Simulation summary

Task: estimate the ωB97M-V/SMD//B3LYP-D4 result for the second intermediate in the aqueous oxidation of the Si-Ge bond of SiF3-Ge(SiH3)3 (a cluster model of SiGe) by peracetic acid (3 further explicit waters, etchant at 1 mol/L, multistep oxidation; at this point: adduct).
Answer: Si-Ge Wiberg bond order (bond to the leaving group) 0.76, intrinsic atomic orbital charge on the central Si 1.67 e and intrinsic atomic orbital charge on the leaving Ge -0.38 e

Q: What does rev-vdW-DF2 give for the band of the symmetric C-H stretch of CH3 bonded to C (one mode per cell) at the reacting site after the step AlMe2(OiPr) → AlMe(OiPr)* + Me* on bare Ru(0001) (1.0 nm² cell) (remark: not checked against measurements; the product may have lower forms)?
A: The infrared intensity (per cell, field normal to the surface) is 6.8 km/mol.

Q: What does r²SCAN+rVV10//rev-vdW-DF2 give for RuF4 adsorbed on Al/Ru-terminated RuAl(110) (remark: the same calculation in rev-vdW-DF2 missed its lab check; the energy of spin polarization is rev-vdW-DF2's; some starts fell apart, so it may be short-lived; the slab's lower magnetic state isn't used)?
A: The adsorption energy (negative if bound) is -5.11 eV and the formation energy (against Ru(s), HF(g) and H2(g)) is -1.54 eV.

Q: What does transition-state theory on RPBE with r²SCAN+rVV10's prefactor give for Mo/Ag(111) (single adatom, B step, triangular microfacet) (remark: the same calculation in r2SCAN+rVV10 missed its lab check on barriers; the adatom is metastable, as it's lower once it enters or rearranges the surface; the prefactor is assumed, and may be tenfold off; only a scale, as the barrier is under 3 kT)?
A: The rate per path of descending the step by exchange (25 °C) is 7.9e+10 s⁻¹, the rate per path of descending the step by exchange (100 °C) is 1.3e+11 s⁻¹, the rate per path of descending the step by exchange (250 °C) is 2.5e+11 s⁻¹ and the rate per path of descending the step by exchange (400 °C) is 3.5e+11 s⁻¹.

Q: What does ωB97X-D3(BJ) give for the encounter complex in the gas-phase protolytic reaction of Al(C₂H₅)₂(OH) with H₂O yielding Al(C₂H₅)(OH)₂ and C₂H₆ (spin singlet)?
A: The Al-C distance (bond that the reaction breaks) is 1.97 Å, the Al-C Mayer bond order (bond that the reaction breaks) is 1.00, the H-O distance (bond that the reaction breaks) is 0.97 Å, the H-O Mayer bond order (bond that the reaction breaks) is 0.95, the Al-O distance (bond that the reaction forms) is 2.03 Å and the Al-O Mayer bond order (bond that the reaction forms) is 0.47.

Task: estimate the HSE06 hybrid DFT result for Sn on Hf's site next to Ta on Hf's site in monoclinic HfO2 (space group P21/c) (net spin 0 μB at charge +1 and 1 μB at charge 0, in a metastable form at charge 0) (remark: one charge is never the lowest (negative U); such energies were too low in their lab check).
Answer: vertical emission energy if radiative (electron capture at charge +1) 0.30 eV and vertical photoionization energy (electron release from charge 0) 1.98 eV

Task: estimate the LAK on r²SCAN geometries result for a Ga atom (bonded to 4 O; 3.86 Å from the defect) (the higher in coupling of 2 such) at an O vacancy with one H 3.0 Å away (charge -1; as H on metal; the missing O was bonded to 1 In and 2 Zn; the metals nearest to the vacant site are In at 1.5 Å, Zn at 1.7 Å, Zn at 2.6 Å, Ga at 3.1 Å and Zn at 3.1 Å) in amorphous In-Ga-Zn oxide (In:Ga:Zn = 1:1:4) (remark: such values missed their lab check; a learned potential made the glass; metals trap two of the electrons, and in HSE06 such forms are almost never as stable as charge +1).
Answer: quadrupole coupling C_Q of ⁷¹Ga -14.8 MHz

Task: estimate the rev-vdW-DF2 result for SiIN(C(CH3)(NCH(CH3)2))(CH(CH3)2) adsorbed on Ni/Si-terminated NiSi(010) (axes b < a < c).
Answer: Si-I bond length within the adsorbate 2.65 Å

Q: What does CCSD(T)//ωB97X-D3(BJ) give for the gas-phase ion-pair formation e⁻ + Hf(iPr)Cl₃ → HfCl₃⁻ + iPr⁺ + e⁻ (remark: not checked against measurements)?
A: The thermochemical threshold energy at 0 K is 9.01 eV.

Task: estimate the HSE06 at r²SCAN's lattice result for Al on Zr's site next to C on O's site in monoclinic ZrO2 (space group P21/c) (charge +1, at a 3-fold site of O, C1 symmetry).
Answer: mean distance from C to 2 O neighbours (for the defect's C) 1.448 Å and mean distance from Al to 2 O neighbours (for the defect's Al) 1.871 Å

Task: estimate the r²SCAN+rVV10 result for the band of the symmetric Hf-O stretch of O bonded to two Al and Hf (mixed with the skeletal bend at Al bonded to six O; bend of OH bonded to two Al and Hf; one mode per cell) at the reacting site before the step O-H* + (O)2HfCl2* → (O)3HfCl* + HCl (earlier: HfCl4 binds at O-H and loses Cl as HCl, then the grafted group loses Cl as HCl to another O-H) on hydroxylated α-Al2O3(0001), with 15.3 bridging OH per nm² (1.4 nm² cell) (remark: such values missed their lab check in r2SCAN+rVV10).
Answer: harmonic wavenumber 877 cm-1

Q: What does HSE06 on r²SCAN geometries give for an interstitial Hf solute atom in hydrogen-containing amorphous silicon nitride (SiN:H, 20% H) (charge state +1, E_F at midgap, averaged over the lowest-energy site of each cell) (remark: not checked against measurements; the glass is a bond-switching model; the glass settled further in some cells)?
A: The solution energy (against a free Hf atom) is -5.30 eV.

Q: What does r²SCAN molecular dynamics give for the recoil ejection of SiO from the surface of β-Si₃N₄ (10-10), starting from the bare surface, with 3 O in place of 2 N at 3.0 per nm² (collective outward surface-normal recoil of 13.9 eV on SiO with its co-shared ligands, 2 Si-N, 1 Si-O and 1 O-Si substrate bonds, Si 0.88 Å below the highest atom, 1.32 nm² cell, 0 K, one trajectory, ejecta = kicked atoms and ligands that came along, less those that separated)?
A: The magnetic moment within the departing fragment's atomic spheres (at 7.15 fs) is 0.00 μB, the magnetic moment within the departing fragment's atomic spheres (at 15.75 fs) is 0.00 μB, the magnetic moment within the departing fragment's atomic spheres (at 27.02 fs) is 0.00 μB, the magnetic moment within the departing fragment's atomic spheres (at 43.82 fs) is 0.00 μB, the magnetic moment within the departing fragment's atomic spheres (at 63.62 fs) is 0.00 μB and the magnetic moment within the departing fragment's atomic spheres (at 86.82 fs) is 0.00 μB.

Q: What does HSE06 hybrid DFT give for Au(Cd) in wurtzite cadmium sulfide (remark: a charge may not be stable; a lower state may be missing; a further charge may be stable)?
A: The highest stable charge is 2 e.

Q: What does ωB97M-V/C-PCM//B3LYP-D4 give for the Si-Si bond scission of the silicon model cluster SiH₃-SiH₃ by F⁻ in water (1 M etchant, 2 more waters treated explicitly, associative channel) (remark: this method missed its lab check)?
A: The Gibbs energy of the reactant complex relative to the separated reactants (25 °C) is 32.1 kJ/mol, the Gibbs energy of the first transition state relative to the separated reactants (Si-F forms, 25 °C) is 39.8 kJ/mol, the Gibbs energy of the first intermediate relative to the separated reactants (adduct, 25 °C) is 34.9 kJ/mol, the Gibbs energy of the second intermediate relative to the separated reactants (with the bond broken and a new group on the center, 25 °C) is 68.0 kJ/mol, the Gibbs energy of the third intermediate relative to the separated reactants (with the bond broken and a new group on the center, 25 °C) is 56.8 kJ/mol and the Gibbs energy of the fourth transition state relative to the separated reactants (H transfer, 25 °C) is 57.5 kJ/mol.

Task: estimate the r²SCAN+rVV10//rev-vdW-DF2 result for the reaction Mo(C6H6)2* + O* → Mo(C6H6)* + cyclo[CH(O)CHCHCHCHCH]* on Mo(110) precovered with 4.6 O per nm² (A = 1.75 nm²) (remark: the same calculation in rev-vdW-DF2 missed its lab check on clean surfaces' barriers; the path may rise further; only an estimate, as no saddle converged).
Answer: activation barrier from the separately adsorbed reactants 1.14 eV

Q: What does ωB97M-V//ωB97X-D3(BJ) give for the gas-phase dissociation NbCl5(SMe2)⁺ (in loosely held pieces) → NbCl5 + Me2S⁺ (remark: not checked against measurements; DFT may falsely share the charge between the ion's pieces)?
A: The dissociation energy at 0 K is 0.59 eV.

Q: What does DD-RSH-CAM give for Auᵢ in 3C-silicon carbide (remark: the guest may have taken a host atom's site)?
A: The distance from the Au atom to its nearest neighbour, C (charge +3) is 2.06 Å and the distance from the Au atom to its nearest neighbour, C (charge +2) is 2.06 Å.

Task: estimate the r²SCAN+rVV10 result for one HCl molecule in fluorinated silicate glass (SiOF) containing 7 at.% F (Si₃₆F₈O₆₈ cell) (at one cell's bottleneck, in a ring of 10 Si and 10 O atoms, centred 1.74 Å from the nearest atom of the undisturbed glass, closest contact H to O 1.82 Å) (remark: the glass is a bond-switching model).
Answer: length of the hop over the barrier 2.7 Å, largest net move of an atom of the glass in the hop over the barrier 1.6 Å, barrier of that single hop from its shallower side (at coarser settings) 0.24 eV and barrier of that single hop from its deeper side (at coarser settings) 0.32 eV

Task: estimate the r2SCAN meta-GGA result for an O atom (bonded to 3 Ga; 2.90 Å from the defect) at an O vacancy with one H 2.2 Å away (charge -1; as H on metal; the missing O was bonded to 2 Ga and 1 Zn; the metals nearest to the vacant site are Ga at 1.4 Å, Ga at 1.6 Å, Zn at 2.4 Å, Ga at 2.7 Å and Zn at 3.1 Å) in amorphous ternary oxide containing gallium and zinc in a mole ratio of 5 to 1 (remark: not checked against measurements; a learned potential made the glass; metals trap two of the electrons; without the cell's charged background, about 0.2 eV higher per unit of positive charge; with the core hole its sign may differ).
Answer: initial-state O 1s binding-energy shift (relative to its element's mean in the defect-free film) 0.12 eV and initial-state O 1s binding-energy shift (relative to the same atom without the defect) 0.01 eV

Q: What does DFT-LDA give for sphalerite-type AlN with Li and P occupying 16.7% and 16.7% of the cation sublattice, respectively (fully relaxed Al₃₂Li₈P₈N₄₈ supercell, one special quasi-random structure) (remark: the same calculation in HSE06 missed its lab check)?
A: The calculated band gap (counting any defect levels) is 1.43 eV.

Task: estimate the B3LYP-D4/C-PCM result for the first intermediate in the aqueous cleavage of the Si-N bond of SiF2-NH in the ring SiF2NH(SiH2NH)3 (a cluster model of silicon nitride) by F⁻ (3 further explicit waters, etchant at 1 mol/L, associative path; at this point: adduct).
Answer: Si-N distance (bond to the leaving group) 1.744 Å, Si-O distance (new bond) 1.682 Å and angle between the new bond and the bond to the leaving group 120 degrees

Q: What does DFT (PBEsol) give for Zn at the coincidence interface of Rh(111) with Si-terminated 3C-SiC(111) (one solute atom per 0.75 nm², matched at 4:3 surface cells, rotated by 30°, SiC strained by 0.7% and 0.7%) (remark: not checked against measurements; an idealized interface, with no sites tried inside the SiC)?
A: The segregation energy from a substitutional site in bulk Rh (negative if bound) (most stable site) is -0.13 eV.

Task: estimate the DFT-LDA result for sphalerite-type Al₀.₆₇Sc₀.₃₃N with Ca and Hf occupying 8.33% and 8.33% of the cation sublattice, respectively (fully relaxed Al₂₄Sc₁₆Hf₄Ca₄N₄₈ supercell, one special quasi-random structure) (remark: not checked against measurements).
Answer: lattice constant a 4.606 Å